First-principles data

monoclinic Sr$_{3}$MoO$_{6}$ (space group P2$_{1}$/c, no. 14) by r2SCAN meta-GGA => net moment 0.00 μB/atom
Na3P (space group Fm-3m), temperature: 600, bands: hse06, doping: 21 by r2SCAN's bands fitted to HSE06's (with spin-orbit coupling) => band gap of the bands used, in HSE06 with spin-orbit coupling, negative for an overlap 1.32 eV
CsHg2NbMo2Te2Se4 (space group Cm) by HSE06 hybrid DFT => calculated least direct gap 1.09 eV
tetragonal NaBaTaNbO$_{5}$N (space group P4mm, no. 99) by r2SCAN+rVV10 => bulk modulus 153 GPa
TlCu3O2 (space group F-43m) by r2SCAN+U => net moment 0.00 μB/atom
trigonal CuInS$_{2}$ (copper indium disulfide) (space group P3m1, no. 156), temperature: 300 by Boltzmann equation in the hybrid HSE06 => mean width of the phonons, as a share of their frequency, in HSE06 at 300 K 28.3 %
CuAlSeS (space group I212121) by r2SCAN meta-GGA => volume 19.9 Å³/atom
orthorhombic BeSiO$_{3}$ (space group Ibam, no. 72), temperature: 300 by r2SCAN meta-GGA => lattice thermal conductivity along c at 300 K by the Boltzmann equation in r2SCAN 30.15 W/(m K), ratio of the lattice thermal conductivity to the linear expansion at 300 K in r2SCAN 8.78 MW/m
tetragonal BeSnN$_{2}$ (space group I$\bar{4}$2d, no. 122), temperature: 300 by Boltzmann equation in PET-MAD, on a structure that the potential relaxed and DFT didn't => mean lattice thermal conductivity at 300 K by the Boltzmann equation in a learned potential 24.41 W/(m K), lattice thermal conductivity in its best direction at 300 K by the Boltzmann equation in a learned potential 25.32 W/(m K), lattice thermal conductivity in its worst direction at 300 K by the Boltzmann equation in a learned potential 22.59 W/(m K), ratio of the best direction's lattice thermal conductivity to the worst's at 300 K by the Boltzmann equation in a learned potential 1.12, mean lattice thermal conductivity with one isotope of each element at 300 K by the Boltzmann equation in a learned potential 27.01 W/(m K), mean width of the phonons, as a share of their frequency, at 300 K by the Boltzmann equation in a learned potential 0.49 %
orthorhombic K$_{8}$Ag$_{4}$InAl$_{3}$As$_{8}$ (space group Pccm, no. 49) by r2SCAN+rVV10 => density 4.23 g/cm³, energy above competing phases 16 meV/atom, cohesive energy 2.98 eV/atom
Zr2Ir2GeTe (space group P-4m2), (112) surface by DFT (PBEsol) => work function 3.90 eV
rhombohedral Th$_{4}$C$_{3}$As (space group R$\bar{3}$m, no. 166) by DFT (PBEsol) => net moment 0.00 μB/atom
triclinic ZnNi$_{9}$O$_{10}$ (space group P$\bar{1}$, no. 2) by r2SCAN+U => volume 9.2 Å³/atom
WPt2 (space group Immm), spin-orbit: if heavy by the Boltzmann equation for a metal (on r2SCAN's electron-phonon coupling, with PBEsol's spin-orbit correction) => phonon-limited resistivity at 300 K in r2SCAN, with any correction for spin-orbit coupling 19.06 μΩ cm, phonon-limited resistivity at 300 K along the best direction in r2SCAN, with any correction for spin-orbit coupling 10.55 μΩ cm, ratio of the highest to the lowest resistivity by direction in r2SCAN, with any correction for spin-orbit coupling 4.90, mean free path of electrons at 300 K in r2SCAN, with any correction for spin-orbit coupling 5.7 nm, Drude lifetime of the electrons at 300 K in r2SCAN, with any correction for spin-orbit coupling 7.9 fs, resistivity at 300 K of a square wire 8 nm wide 14.5 μΩ cm
monoclinic TiO (space group C2/m) by r2SCAN+U => largest atomic moment 0.74 μB, magnetisation 0.00 T
monoclinic K$_{4}$CuIn$_{5}$Se$_{10}$ (space group Cc, no. 9) by r2SCAN+rVV10 => density 4.68 g/cm³, energy above competing phases 40 meV/atom, cohesive energy 3.36 eV/atom
tetragonal TiAl$_{7}$ (space group P4/mmm, no. 123) by r2SCAN meta-GGA => net moment 0.00 μB/atom
cubic Mn$_{3}$NF$_{3}$ (space group Pm$\bar{3}$m, no. 221) by r2SCAN+U => density 4.53 g/cm³, energy above competing phases 63 meV/atom
PtBe4Zn (space group F-43m) by r2SCAN meta-GGA => shear modulus 136 GPa, Young's modulus 322 GPa
Na3BeF5 (space group P-43m) by r2SCAN meta-GGA => net moment 0.00 μB/atom
NiOsTe4 (space group P21/c) by r2SCAN meta-GGA => energy of formation -0.13 eV/atom
CdZnAs4 (space group P21/c), (100) surface by r2SCAN meta-GGA => ionization energy 4.38 eV
CaSiTeO6 (space group P312) by the RPA on the rivals' mixture (on r2SCAN's orbitals) => energy above the rivals' mixture by the RPA -4 meV per atom
orthorhombic TaNbNi$_{6}$ (space group Pmm2, no. 25) by r2SCAN, harmonic => lowest optical phonon at Γ (negative if imaginary) by r2SCAN 124 cm⁻¹, highest phonon at Γ without the LO shift by r2SCAN 269 cm⁻¹, lowest phonon among the waves that double the cell (negative if imaginary) by r2SCAN 70 cm⁻¹, most imaginary phonon (negative, or 0 if there is none) by r2SCAN 0 cm⁻¹, top of the phonon spectrum by r2SCAN 284 cm⁻¹, mean phonon frequency by r2SCAN 191 cm⁻¹